Calculated properties

reaction AlH(CH₃)₂* → AlH(CH₃)* + CH₃* on Al/Cu-terminated θ-CuAl₂(101) by optB88-vdW//rev-vdW-DF2 (remark: this method puts whole depositions too far uphill) => reaction energy (each species adsorbed separately) 0.00 eV
the reaction SiCH3* → CH3* + Si* on Co/Si-terminated CoSi2(110) by RPBE//rev-vdW-DF2 (remark: not checked against measurements) => reaction energy (each species adsorbed separately) 0.78 eV
CH₃CH₂I* dissociation to C₂H₅* + I* on N(CH₃)₂/Mo(110) with 4.5 N(CH₃)₂ species/nm², 1.12 nm² cell by RPBE//rev-vdW-DF2 (remark: not checked against measurements; the program warned about an electronic state; the layer rearranges into a higher form than its reference, and a lower one may exist) => reaction energy (each species adsorbed separately) -0.72 eV
otherwise clean GaAs(110), reaction PHC(CH3)3* → PH* + H* + CH2C(CH3)2(g) (β-hydride elimination; the group's β H atom goes to a surface As atom that is three or more bonds from its site) at two bonded surface atoms (Ga-PHC(CH3)3 and As-H), 1.35 nm² cell by RPBE//r2SCAN+rVV10 (remark: not checked against measurements) => reaction energy (to the separated products) 1.43 eV, reaction energy (to the adsorbed products, before desorption) 1.59 eV, desorption energy of the gaseous product -0.16 eV
surface dissociation step Hf(NH₃)F* + * → Hf(NH₂)F* + H* on Hf/N-terminated HfN(100) by r2SCAN+rVV10//rev-vdW-DF2 (remark: this method puts whole depositions too far uphill) => reaction energy (each species adsorbed separately) -2.07 eV
elementary step *N₂H₄ → 2 *NH₂ on Ru(0001) in the presence of 9.8 preadsorbed CO species per nm², 1.02 nm² cell by rev-vdW-DF2 (remark: not checked against measurements) => reaction energy (each species adsorbed separately) -1.09 eV
dissociation of adsorbed SiHI₂ into adsorbed SiI₂ and H on Mo/Si-terminated tetragonal MoSi₂(110) by rev-vdW-DF2 (remark: not checked against measurements) => reaction energy (each species adsorbed separately) 0.24 eV
reaction Al(CH3CH(CH2)CH3)(CH3)* → Al(CH3CH(CH2)CH3)* + CH3* on Al-terminated D023-ZrAl3(110) by rev-vdW-DF2 (remark: this method puts whole depositions too far uphill) => reaction energy (each species adsorbed separately) -0.05 eV
the reaction CHCCHCC* → CHCC* + CHC* on Al-terminated NiAl(100) by RPBE//rev-vdW-DF2 (remark: not checked against measurements) => reaction energy (each species adsorbed separately) 0.13 eV
H atom transfer from adsorbed CHNH to the Al-terminated Ni₂Al₃(101̄1) surface, leaving CNH* by RPBE//rev-vdW-DF2 (remark: not checked against measurements) => reaction energy (each species adsorbed separately) 0.84 eV
the reaction NH2NH* → NHNH* + H* on Pt(111) by r2SCAN+rVV10//rev-vdW-DF2 (remark: not checked against measurements) => reaction energy (each species adsorbed separately) 0.35 eV
Al(CH₃)₃Cl_ads + Rh(CO)₂_ads → Al(CH₃)₂Cl_ads + Rh(CH₃)(CO)₂_ads over Rh(100) by RPBE//rev-vdW-DF2 (remark: this method puts whole depositions too far uphill) => reaction energy (each species adsorbed separately) -0.57 eV
the reaction MoO2Br* → MoO2* + Br* on Si-terminated Mo5Si3(110) by RPBE//rev-vdW-DF2 (remark: this method puts whole depositions too far uphill) => reaction energy (each species adsorbed separately) -0.24 eV
a-Si₂N₂O with coverages of 1.7 nm⁻² for NH₂, 3.4 nm⁻² for OH and 3.4 nm⁻² for NH, etch step (*NH)2(*O)SiF + HCl(g) → (*NH)2SiClF + *OH (HCl breaking the Si-O back bond), at the Si that starts bonded to F at 1.59, O at 1.64, N at 1.69 and N at 1.71 Å, whose 1.64 Å bond breaks, 1.18 nm² cell by r2SCAN+rVV10 (remark: not checked against measurements; its edge-sharing tetrahedra may be unusually reactive; one patch of a glass that a learned potential made; one site of one small amorphous model; the surface is metastable, as it has a lower form) => reaction energy (from the separated reactants to the product) -0.19 eV
clean β2(2×4) reconstruction of GaAs(001), reaction 2 Sb (top layer) → Sb2(g) + a dimer vacancy (desorption of a group V dimer) at the two atoms of one dimer (bare Sb and bare Sb), the dimer is a top one, 2.55 nm² cell by ωB97M-V//r2SCAN+rVV10 (remark: not checked against measurements; its electronic state is in doubt) => reaction energy (to the separated products) 4.02 eV
H-terminated InN(0001) apart from the reaction site, reaction OH* + H* → H2O(g) (recombinative desorption) at two neighbouring top atoms (In-OH and In-H), H on three top atoms in four, 1.30 nm² cell by HSE06-D3(BJ)//r2SCAN+rVV10 (remark: not checked against measurements; the surface rearranged as it relaxed) => reaction energy (to the separated products) 1.37 eV
decomposition of adsorbed SiFCH₃ to adsorbed SiCH₃ and adsorbed F on silicon-terminated HfSi(210) (indexed with b < c < a) by RPBE//rev-vdW-DF2 (remark: not checked against measurements) => reaction energy (each species adsorbed separately) 0.05 eV
N₂H₄* dissociation to NH₂NH* + H* on CH₂CHCH₂/Ir(211) with 1.8 CH₂CHCH₂ species/nm², 1.09 nm² cell by RPBE//rev-vdW-DF2 (remark: not checked against measurements) => reaction energy (each species adsorbed separately) -0.69 eV
the reaction SiIN(C(CH3)(NCH3))(CH3)* → SiN(C(CH3)(NCH3))(CH3)* + I* on Ni/Si-terminated NiSi(010) (axes b < a < c) by RPBE//rev-vdW-DF2 (remark: not checked against measurements) => reaction energy (each species adsorbed separately) -0.54 eV
the reaction (Cp)* → cyclo[CCHCHCHCH]* + H* on Al/Ru-terminated RuAl(110) by optB88-vdW//rev-vdW-DF2 (remark: not checked against measurements) => reaction energy (each species adsorbed separately) 0.06 eV
Ge(111) with one H on each top Ge atom, etch step I(g) → I (on the site's own Ge), with none of the surface's bonds parted (the first reaction of I• near the Ge-Ge back bond of (*Ge)3GeI), 1.25 nm² cell by HSE06-D3(BJ)//r2SCAN+rVV10 (remark: not checked against measurements; its electronic state is in doubt; the product is barely a minimum; without the halogen atom's spin-orbit coupling) => reaction energy (from the separated reactants to the product) -0.06 eV
hydroxylated wurtzite ZnO(0001) surface with a bridging OH density of 5.6 nm⁻², reaction OH* + EtOH → OEt* + H2O (surface group's replacement), 1.08 nm² cell by RPBE//r2SCAN+rVV10 (remark: not checked against measurements; the polar slab has an unscreened field; the product isn't quite the equation's) => reaction energy (from the separated reactants to the separated products) 0.17 eV, reaction energy (from the separated reactants to the adsorbed products, before desorption) -0.41 eV, desorption energy of the gaseous product 0.57 eV
bare β-Si3N4(0001), reaction AlMe3 → AlMe2* + Me* (dissociative adsorption), 1.50 nm² cell by RPBE//r2SCAN+rVV10 (remark: not checked against measurements; other bonds change too) => reaction energy (from the separated reactants to the product) -4.31 eV
hydroxylated SrO-terminated (001) surface of tetragonal SrTiO₃ with 3.3 Sr–Sr bridging OH/nm² and 3.3 lattice OH/nm², etch step *Sr + *OH + HF(g) + HF(g) → *Sr-F + HF(g) + H2O(g) (HF turning OH into H2O, with a second HF as the proton's relay, with its F going to Sr), 1.21 nm² cell by r2SCAN+rVV10 (remark: not checked against measurements; other bonds change too; the surface is metastable, as it has a lower form) => reaction energy (from the separated reactants to the separated products) -0.06 eV, reaction energy (from the separated reactants to the adsorbed products, before desorption) -3.03 eV
the reaction Co(tmeda)Cl2* + AlCl3* → Co(tmeda)Cl* + AlCl4* on Al/Co-terminated CoAl(110), tmeda: tetramethylethylenediamine by optB88-vdW//rev-vdW-DF2 (remark: this method puts whole depositions too far uphill; a bond is so stretched that an adsorbate may be little more than its pieces) => reaction energy (each species adsorbed separately) -0.92 eV
surface step SiHOCH(CH₃)₂* → CH₃CH(CH₃)O* + SiH* on silicon/titanium-terminated C54-TiSi₂(131), cell axes a < b < c by optB88-vdW//rev-vdW-DF2 (remark: not checked against measurements) => reaction energy (each species adsorbed separately) -0.42 eV
glassy AlN, reaction Al-N + CH3OH → Al-OCH3 + H-N of one molecule with one Al-N bond, at one 1.9 Å bond picked for a low transition state, with the attacked Al bonded to 4 N, and the leaving N to 5 Al at angles of 85°, 96°, 104° and 133° to the bond by r2SCAN on r2SCAN+rVV10 geometries (remark: the same calculation in r2SCAN+rVV10 missed its lab check on reaction energies; a learned potential made the glass; other bonds change too; the search is unsure in glasses with a metal; the attacked bond doesn't fully break) => reaction energy (from the free gas and the empty glass, negative if favourable) 3.16 eV
reaction Ti(N(CH3)2)3(Cp)* + H* → Ti(N(CH3)2)2(Cp)* + HN(CH3)2* on N/Ti-terminated TiN(100) by RPBE//rev-vdW-DF2 (remark: this method puts whole depositions too far uphill) => reaction energy (each species adsorbed separately) -2.00 eV
amorphous H₁₂Si₁₀₈ (a-Si:H, 10 at.% H), reaction Si-H + CH3OH → Si-OCH3 + H2 of one molecule with one Si-H bond, at one 1.5 Å bond picked for a low transition state, with the attacked Si bonded to H at 1.50, Si at 2.32, Si at 2.36 and Si at 2.37 Å, and the leaving H to 1 Si by PBE0-D3(BJ) on r2SCAN+rVV10 geometries (remark: the same calculation in r2SCAN+rVV10 missed its lab check on reaction energies; a learned potential made the glass; some cells of the glass have a lower form) => reaction energy (from the free gas and the empty glass, with the by-product removed to the gas, negative if favourable) -0.63 eV
glassy InGaZnO₄, reaction Zn-O + CH3OH → Zn-OCH3 + H-O of one molecule with one Zn-O bond, mean over 3 typical bonds by r2SCAN+rVV10 (remark: this method missed its lab check on reaction energies; a learned potential made the glass; the search is unsure in glasses with a metal; many such bonds gave no path; at some sites the attacked bond doesn't fully break; at some sites it includes a lasting rearrangement of the glass) => reaction energy (from the free gas and the empty glass, negative if favourable) 2.19 eV
Si(100)-(2×1):Cl with one Cl per dimer atom, etch step (*Ge)(*Si)SiCl2 + Cl(g) → (*Ge)SiCl3 + *Si• (Cl• breaking the Si-Si back bond; once the site has reacted with 1 Cl2; Ge in place of one of the site's Si neighbours), 1.18 nm² cell by rev-vdW-DF2//r2SCAN+rVV10 (remark: not checked against measurements; includes the strain of a crowded layer; other bonds change too; without the halogen atom's spin-orbit coupling) => reaction energy (from the separated reactants to the product) -2.03 eV
Ta(110) with 0.8 F per nm² on its terrace, etch step *Ta + *F → TaF(g) (the Ta is an adatom, and takes F from the terrace), 1.23 nm² cell by r2SCAN+rVV10 (remark: not checked against measurements) => reaction energy (to the adsorbed products, before desorption) 0.16 eV